DFT results

Calculations on an intermediate of the gas-phase ligand exchange Ni(dmap)2 + AlH3 → NiH(dmap) + AlH2(dmap) (singlet, with both the old and the new bonds, off the path; dmap: 1-dimethylamino-2-propoxide) with ωB97X-D3(BJ) (remark: spin-contaminated) yield a relative entropy at 298 K and 1 bar (vs. separated reactants) of -163.5 J/(mol K), a nickel–aluminum interatomic distance for the additional bond joining the reactants of 2.77 angstrom, a Ni-Al Mayer bond order (extra bond between the reactants) of 0.23 and a sum of Hirshfeld atomic charges Σq over the fragment from reactant 1 of 0.15 e.
Calculations on the reactant complex of the gas-phase silylation YCl3 + Si2Cl6 → Y(SiCl3)Cl2 + SiCl4 (singlet) with ωB97X-D3(BJ) yield a relative entropy at 298 K and 1 bar (vs. separated reactants) of -173.0 J/(mol K), an yttrium–chlorine interatomic distance for the additional bond joining the reactants of 2.88 angstrom and a sum of Hirshfeld atomic charges Σq over the fragment from reactant 1 of -0.35 e.
With ωB97X-D3(BJ), we obtain for the encounter complex of ScBr3 and CH3C(O)OH in the gas-phase protolysis yielding Sc(CH3C(O)O)Br2 and HBr (2S+1 = 1) a relative entropy at 298 K and 1 bar (vs. separated reactants) of -160.6 J/(mol K) and a sum of Hirshfeld atomic charges Σq over the fragment from reactant 1 of -0.26 e.
Calculations on the product complex of the gas-phase protolysis RuCp2 + CH3SH → Ru(CH3S)Cp + CpH (2S+1 = 1) with ωB97X-D3(BJ) yield a relative entropy at 298 K and 1 bar (vs. separated reactants) of -156.9 J/(mol K) and a sum of Hirshfeld atomic charges Σq over the fragment from reactant 1 of 0.21 e.
Calculations on the reactant complex of the gas-phase abstraction Ta(CH3)3Cl2 + Cl → Ta(CH2)(CH3)2Cl2 + HCl (doublet) with ωB97X-D3(BJ) yield a relative entropy at 298 K and 1 bar (vs. separated reactants) of -120.0 J/(mol K), a tantalum–chlorine interatomic distance for the additional bond joining the reactants of 2.56 angstrom, a Ta-Cl Mayer bond order (extra bond between the reactants) of 0.53, a d(Cl–Cl) of the additional bond between the reactants of 2.49 angstrom, a Mayer bond order (MBO) of the additional Cl···Cl interaction between the reactants of 0.48 and a sum of Hirshfeld atomic charges Σq over the fragment from reactant 1 of 0.03 e.
Calculations on the reactant complex of the gas-phase oxidative addition Pt(CH3)2(cod) + HBr → PtH(CH3)2(cod)Br (singlet; cod: 1,5-cyclooctadiene) with ωB97X-D3(BJ) yield a relative entropy at 298 K and 1 bar (vs. separated reactants) of -131.6 J/(mol K) and a sum of Hirshfeld atomic charges Σq over the fragment from reactant 1 of 0.08 e.
With ωB97X-D3(BJ), we obtain for the Hf(CH3)4···Al(CH3)2F product complex formed by gas-phase ligand exchange between Hf(CH3)3F and Al(CH3)3 (2S+1 = 1) a relative entropy at 298 K and 1 bar (vs. separated reactants) of -191.9 J/(mol K) and a sum of Hirshfeld atomic charges Σq over the fragment from reactant 1 of 0.01 e.
With ωB97X-D3(BJ), we obtain for the prereaction complex for the ligand exchange Nb(C2H5)F4(g) + Zn(C2H5)2(g) → Nb(C2H5)2F3(g) + Zn(C2H5)F(g) (2S+1 = 1) a relative entropy at 298 K and 1 bar (vs. separated reactants) of -177.1 J/(mol K) and a sum of Hirshfeld atomic charges Σq over the fragment from reactant 1 of -0.02 e.
With ωB97X-D3(BJ), we obtain for the reactant complex of the gas-phase protolysis MoH2Cp2 + HBr → MoHCp2Br + H2 (2S+1 = 1) a relative entropy at 298 K and 1 bar (vs. separated reactants) of -130.9 J/(mol K) and a sum of Hirshfeld atomic charges Σq over the fragment from reactant 1 of 0.10 e.
With ωB97X-D3(BJ), we obtain for the prereaction complex for the ligand exchange TaH2F3(g) + AlH3(g) → TaH3F2(g) + AlH2F(g) (2S+1 = 1) a relative entropy at 298 K and 1 bar (vs. separated reactants) of -145.9 J/(mol K), a tantalum–aluminum interatomic distance for the additional bond joining the reactants of 2.88 angstrom, a Ta-Al Mayer bond order (extra bond between the reactants) of 0.35, a hydrogen–aluminum interatomic distance for the additional bond joining the reactants of 1.71 angstrom, a H-Al Mayer bond order (extra bond between the reactants) of 0.42 and a sum of Hirshfeld atomic charges Σq over the fragment from reactant 1 of -0.02 e.
With ωB97X-D3(BJ), we obtain for the reactant complex of the gas-phase protolysis WBr5 + HN(CH3)2 → W(N(CH3)2)Br4 + HBr (doublet) a relative entropy at 298 K and 1 bar (vs. separated reactants) of -189.8 J/(mol K), a sum of Hirshfeld atomic charges Σq over the fragment from reactant 1 of -0.21 e and a fragment spin population of reactant 1 of 1.00.
Calculations on an intermediate of the gas-phase ligand exchange NiCl2 + Ga(CH3)3 → Ni(CH3)Cl + Ga(CH3)2Cl (triplet, with both the old and the new bonds) with ωB97X-D3(BJ) yield a relative entropy at 298 K and 1 bar (vs. separated reactants) of -149.0 J/(mol K), a nickel–gallium interatomic distance for the additional bond joining the reactants of 2.61 angstrom, a Ni-Ga Mayer bond order (extra bond between the reactants) of 0.15, a sum of Hirshfeld atomic charges Σq over the fragment from reactant 1 of -0.11 e and a fragment spin population of reactant 1 of 1.87.